4H-SiC in P63mc, hexagonal, Be replacing Si adjacent to P replacing Si, 4H polytype, charge 0, spin 1/2, on the hexagonal site of Si and the quasi-cubic site of Si, about C1 symmetry, nucleus: P with 4 C at 1.78 to 1.84 Å, part of the defect, 4.51 Å from the atom with the most spin by HSE06 -> ∫(ρ↑ − ρ↓) dV over the atom's Voronoi cell 0.002 electrons, l = 1 component of the spin population in the atom's PAW sphere 0.001 electrons, integrated d spin density inside the atomic PAW sphere 0.001 electrons